Task: estimate the G0W0@ωB97X-D3(BJ)//ωB97X-D3(BJ) result for gaseous ZrF2(NH2) (name: amidodifluorozirconium) (remark: not checked against measurements).
Answer: ionisation energy of occupied level 1, counted from the highest, degenerate levels grouped 7.1 eV, ionisation energy of occupied level 2, counted from the highest, degenerate levels grouped 10.5 eV, ionisation energy of occupied level 3, counted from the highest, degenerate levels grouped 13.4 eV, ionisation energy of occupied level 4, counted from the highest, degenerate levels grouped 14.4 eV, ionisation energy of occupied level 5, counted from the highest, degenerate levels grouped 14.8 eV and ionisation energy of occupied level 6, counted from the highest, degenerate levels grouped 14.9 eV

Task: estimate the HSE06 ΔSCF result for an In atom (bonded to 4 O at 2.04 to 2.20 Å and 2 F at 2.30 to 2.37 Å; bonded to the added F; 4.4 Å into the amorphous In2O3 from the interface) at an O vacancy with added 2 F (charge 0; 5.5 Å into the amorphous In2O3 from the interface) in a stack of amorphous HfO2 on amorphous In2O3 (remark: atoms' shifts narrowly missed their lab check; one small model of the interface; includes a wider rearrangement of the stack).
Answer: EB − ⟨EB⟩ for In 3d (average taken inside the amorphous In₂O₃ without the defect) 0.27 eV

Q: What does rev-vdW-DF2 give for an ordered monolayer of the carboxylic acid C13H23F3O2 (R-COOH → RCOO* + H*, R = 12,12,12-trifluorododecyl, H* on a surface anion) on adsorbate-free AlN(101̄0) (3.24 molecules per nm², 1 per cell) (remark: not checked against measurements)?
A: The energy change per molecule on reaction of the gas with the uncoated surface (negative if energy is released) is -5.49 eV and the area-normalised energy of reaction between the uncoated substrate and the vapour (negative when exothermic) is -17.8 eV/nm².

Q: What does r²SCAN with semicore states give for the 40 In atoms in amorphous In-Ga-Zn-O (In:Ga:Zn = 5:1:3) (defect-free, quenched sample 5) (remark: such values missed their lab check, which had only other elements; a learned potential made the glass)?
A: The mean absolute ¹¹⁵In quadrupolar coupling constant C_Q over all sites is 223 MHz, the average magnitude of C_Q(¹¹⁵In) for the 19 In atoms bonded to 5 O is 262 MHz and the average magnitude of C_Q(¹¹⁵In) for the 19 In atoms bonded to 6 O is 189 MHz.

Task: estimate the r²SCAN result for the Ca–F complex (Ca_Ga–Fᵢ) in alpha-gallium nitride (charge -2, atom: F with 5 Ga at 1.99 to 2.59 Å, 1 Ca at 2.08 Å and 6 N at 2.33 to 2.56 Å, part of the defect).
Answer: ground-state Bader charge of F -0.84 e

Task: estimate the rev-vdW-DF2 result for the reaction H2* → 2 H* on Ru(0001) precovered with 1.9 Me-amd per nm² (1.59 nm² cell, Me-amd: N,N'-dimethylacetamidinate) (remark: this method missed its lab check on clean surfaces' barriers; the clean surface's cell may differ in width).
Answer: change in apparent activation energy relative to the clean surface, both measured from the gas phase 0.13 eV

Q: What does a mean-field microkinetic model on RPBE//rev-vdW-DF2 (worse than guessing on published processes) give for thermal ALD of ScSi on Sc/Si-terminated ScSi(010) (axes c < a < b) from Sc(acac)3, then Si2H6 (doses: 10 Pa for 2 s then 100 Pa for 10 s, with 5 s purges, acac: acetylacetonate) (remark: this model missed its lab check; the model has no silicide that is richer in Si; the precursor already loosens a ligand as it lands; the model has no sink for the precursor's carbon, so any that stays limits growth; no growth of ScSi, with solid C favoured; that may be false, as this functional puts deposition too far uphill)?
A: The net Sc growth per cycle at 300 °C is 0.00 atoms/nm².

Task: estimate the RPBE result for W at the Ir(111)/α-Al₂O₃(0001) coincidence interface with Al-terminated α-Al₂O₃ (one solute atom per 0.77 nm², matched at 3:1 surface cells, rotated by 30°, Al2O3 strained by -1.1% and -1.1%) (remark: the same calculation in r2SCAN missed its lab check; an idealized interface, with no sites tried inside the Al2O3; the cell's two interfaces act on each other across the thin layer).
Answer: change in Griffith work of interfacial separation per solute atom (Rice-Wang, negative if embrittling), solute on the iridium fracture surface 0.04 eV

Q: What does rev-vdW-DF2 give for an adlayer of dmap on Al-terminated Ni2Al3(10-11) (1.21 nm² cell, dmap: 1-dimethylamino-2-propoxide)?
A: The surface work function at 4.1 adsorbates/nm² is 2.89 eV, the Bader net charge per adsorbed species (mean) at 4.1/nm² is -0.94 e, the surface work function at 5.0 adsorbates/nm² is 2.79 eV and the Bader net charge per adsorbed species (mean) at 5.0/nm² is -0.94 e.

Q: What does r²SCAN give for an In atom (with a share of the trapped electrons; neighbours O at 2.18, 2.22, 2.31, 2.40 and 2.51 Å; nearest metal Ga at 2.86 Å; 1.98 Å from the defect) at an O vacancy with one H 2.1 Å away (charge -1; as H on metal; the missing O was bonded to 2 In and 1 Ga; the metals nearest to the vacant site are Ga at 1.6 Å, In at 2.0 Å, In at 2.2 Å, In at 3.7 Å and Ga at 3.7 Å) in amorphous In-Ga oxide (In:Ga = 1:1) (remark: such values missed their lab check, which had only other elements; a learned potential made the glass; it may ionize in a larger cell; metals trap two of the electrons, and in HSE06 such forms are almost never as stable as charge +1)?
A: The nuclear quadrupole interaction constant C_Q(¹¹⁵In) is 295 MHz and the quadrupolar asymmetry is 0.24.

Q: What does CCSD(T)//ωB97X-D3(BJ) give for the gas-phase ion-pair formation e⁻ + RhCp(OH2) → Rh(OH2)⁺ + Cp⁻ + e⁻ (remark: not checked against measurements; a structure keeps a stray imaginary mode)?
A: The thermochemical threshold Eth(0 K) is 8.08 eV.

Task: estimate the r²SCAN on r²SCAN+rVV10 geometries result for a surface Co atom (bonded to 9 Co, and to Br of the adsorbate; level with the adsorbate-free surface's top heavy atom; one of 8 alike) beside reacted SiBr4 (split into BrSi (on Co) and 3 × Br (on Co)) on clean Co(0001) surface (coverage 1.19 per nm²) (remark: other products may be lower).
Answer: ground-state Bader charge of Co 0.09 e, Bader atomic charge q(Co) in the core-hole final state, hole charge counted -0.02 e, ground-state spin moment on the cobalt atom 1.84 Bohr magnetons, m_spin at the Co site (core hole present) 0.51 Bohr magnetons and initial-state ΔBE(Co 2p3/2) range across like atoms (max − min) 0.07 eV

Task: estimate the r²SCAN result for polar orthorhombic ZrO₂ (space group Pca2_1) with 3.12% of the cations replaced by Sr and 3.12% by Mo (stress-free, one quasi-random Zr30SrMoO64 cell, lowest unconstrained path found for polarization reversal in 32 formula units) (remark: not checked against measurements).
Answer: switching barrier Eb 11.5 meV per formula unit

Q: What does PBE0-D3(BJ)/SMD//B3LYP-D4 give for the aqueous cleavage of the Nb-N bond of NbO(OH)2-NHNbO(OH)2 (a cluster model of the oxidised surface of a nitride of Nb) by HF (3 further explicit waters, etchant at 1 mol/L, a path on which the metal first binds the new group) (remark: this method missed its lab check; the change with temperature is unreliable; the metal has fewer neighbors than in many solids, so may react far more easily than its film; the metal may hold too few waters; ωB97M-V's barriers on metals are below measured ones; forms with a further bridge, which can be much lower, were left out)?
A: The log10 of the Eyring rate constant per bond (s⁻¹) at 80 °C and 1 M etchant is 8.9.

Task: estimate the rev-vdW-DF2//r²SCAN+rVV10 result for the reaction Al(Me2amd)3* → Al vacancy + Al(Me2amd)3(g) (Me2amd = N,N'-dimethylacetamidinate) at a top Al atom (originally bonded to 3 F and 3 O) on F-terminated α-Al₂O₃(0001) (10.2 F/nm²) (in a rebuilt form of the surface, 1.37 nm² cell) (remark: not checked against measurements; a state may be metastable; the surface has many rebuilt forms, and lower ones may exist).
Answer: etch product desorption energy 5.08 eV

Task: estimate the ωB97X-D3(BJ) result for the saddle point for the gas-phase SiBr₃I + HI → SiBr₂I₂ + HBr protonolysis reaction (singlet path).
Answer: forming H–Br bond length 1.55 angstrom and forming-bond H-Br Mayer BO 0.65